Computed values

Compound  Symmetry  Case  Method  Remark  Result
WNbS2Se2  -  substitutional As impurity at the Se site (next to 2 Nb and 1 W) in a sheet, in-plane strain εxx = εyy = +1.6%, 12.5% As  DFT-PBE  doubtful  work function 5.45 eV
intermetallic CoAg  P-6m2, No. 187  -  EAM (force field)  -  softest optical mode frequency at q = 0 (negative if unstable) 107.3 cm^-1
SnSiO4 (110) surface  C2221, No. 20  10.2 Å slab  DFT (LDA)  doubtful: it includes the strain energy of another functional's geometry  surface energy per unit area 0.43 J/m^2
NaInSe2  R-3m  Ti substituting for In, 14.3% Ti  DFT (LDA)  doubtful  M_tot per cell 0.996 Bohr magnetons